Task: estimate the r²SCAN result for a (10-10) film of Nb4V2C3 (t_film ≈ 9 Å, surface ∥ parent {11-20}_hex, Ta replacing the outermost Nb).
Answer: magnetization M 0.15 μB per atom

Q: What does LDA give for Co2Ni3Pd3 [P2/m]?
A: The magnetization M is 0.79 μB per atom.

Task: estimate the HSE06+D3(BJ) result for a sheet of monoclinic V2Pt3Se5Te5 [Cm] (1 monolayer).
Answer: magnetization M 0.17 μB per atom

Q: What does HSEsol give for the orthorhombic Mn2HfWO8 (010) surface [Cmmm] (10.5 Å thick layer) (remark: not the ground state)?
A: The magnetization M is 0.67 μB per atom.

Q: What does GGA-PBEsol give for the cotunnite-type manganese difluoride (001) surface [Pnma] (13.7 Å thick layer) (remark: not the ground state)?
A: The magnetization M is 1.67 μB per atom.

Q: What does GGA-PBEsol give for tetragonal ScFe4Si2 [P42/mnm]?
A: The magnetization M is 0.49 μB per atom.

Task: estimate the GGA-PBEsol result for orthorhombic Mn2Fe4GeGa [Amm2].
Answer: magnetization M 1.24 μB per atom

Q: What does r²SCAN give for tetragonal Fe2Pt3Ni [P4/mmm]?
A: The magnetization M is 1.40 μB per atom.

Q: What does r²SCAN+rVV10 give for trigonal MnFe3Se4F4 [P3m1]?
A: The magnetization M is 1.25 μB per atom.

Task: estimate the HSE12s result for a sheet of monoclinic VPtSSe3 [Cm] (1 monolayer).
Answer: magnetization M 0.17 μB per atom

Task: estimate the r²SCAN result for the (100) surface of VCo3Ni4 [I4/mmm] (3.4 Å film) (remark: doubtful).
Answer: magnetization M 0.77 μB per atom

Q: What does GGA-PBEsol give for Ti3Mo2Co [P4/mmm]?
A: The magnetization M is 0.03 μB per atom.

Q: What does BEEF-vdW give for a (001) film of Mn3Co2 (about 9 Å thick ({11-21} on the underlying hexagonal axes), with Fe for the outermost Co) (remark: doubtful)?
A: The magnetization M is 0.83 μB per atom.

Q: What does GGA-PBEsol give for a (110) film of MnNi3Ga (roughly 8 angstroms thick, using the ordered phase's crystallographic axes, outermost nickel atoms replaced by gold)?
A: The magnetization M is 0.79 μB per atom.

Task: estimate the PBEsol+SOC result for the (001) surface of CoNiSi [Pnma] (3.5 Å film).
Answer: magnetization M 0.28 μB per atom

Q: What does HSE12 give for the (100) surface of SrLaNiO4 [I4mm] (7.6 Å film)?
A: The magnetization M is 0.12 μB per atom.